Simulation summary

CN$_2$Ti$_2$V(110) surface (I4/mmm), d$_{slab}$ = 8.3 Å | DFT-LDA | N(E) within ~0.2 eV of E$_F$ 0.496 states/eV per atom
SiO2 (Cc) | HSE06 hybrid DFT | calculated maximum bandgap in the neighbourhood of the Fermi energy 7.404 eV | calculated energy gap between occupied and unoccupied states 7.404 eV [measured: SiO2 (amorphous, fused silica): band gap = 9.0 eV (298 K)]
CHfTeZr(11$\bar{2}$0) surface (P$\bar{3}$m1), d$_{slab}$ = 3.5 Å | HSE06 hybrid DFT | vacuum work function 3.90 eV
Mg2La3Ga9 (C2/m), neutral Mg-on-Ga antisite (3-fold site), 28-atom cell | AM05 | N(E) within ~0.4 eV of E$_F$ 0.389 states/eV per atom
Pt$_4$S$_5$Te$_3$ (Pm) | rVV10 | N(E) within ~0.4 eV of E$_F$ 0.311 states/eV per atom
Al$_2$SrTe$_4$, film, in (100) orientation,, ~12 Å thick, indexed on the ordered crystal's axes, outermost Te replaced by Se | HSEsol | calculated E$_g$^dir 2.642 eV
Zr2AuC (P63/mmc), B substituting for C, 1 in 8 | HISS | N(E) within ~0.4 eV of E$_F$ 0.562 states/eV per atom
MgPb4S4Se (Imm2), (100) surface, 4.1 Å film | r2SCAN meta-GGA | IP 4.95 eV